Calculated properties

anatase (TiO2), manganese atom occupying a titanium lattice site, charge +1, spin 2, about Cs symmetry, nucleus: Mn with 6 O at 1.84 to 1.94 Å, part of the defect and with the most spin by DD-PBE0 on HSE06 geometries (remark: not checked against measurements; a lower, rearranged state exists; a state with opposed spins is lower; the ground state is unsure) -> quadrupole coupling eQVzz/h of ⁵⁵Mn 8.72 MHz
alpha-Ge, manganese interstitial, at the measured lattice, charge +1, spin 2, about C3v symmetry, nucleus: Mn with 10 Ge at 2.46 to 2.89 Å, part of the defect and with the most spin by HSE06 hybrid DFT (remark: not checked against measurements) -> quadrupole coupling eQVzz/h of ⁵⁵Mn -50.0 MHz, field-gradient asymmetry η 0.00